* Sc3HfSn2C2 (space group P3m1): PET-MAD-S 1.6 (machine-learned potential) cell volume per atom 17.9 Å3/atom
* Hf5GaSb3 (space group P63/mcm), Bi_Sb defect, sublattice concentration 1/12: optB88-vdW D(E) averaged from about 0.4 eV below to about 0.4 eV above EF 0.426 states/eV per atom
* TiTa2Se4 (space group C2/m), (110) face, thickness t = 13.1 Å: GGA-PBEsol D(E) averaged from about 0.2 eV below to about 0.2 eV above EF 0.601 states/eV per atom, spin polarisation in the vicinity of the Fermi level 18.19 %, maximum spin magnetic moment on a single atom 0.651 μ_B
* La2RuSi (space group R3m): PET-MAD-S 1.6 (machine-learned potential) cell volume per atom 29.5 Å3/atom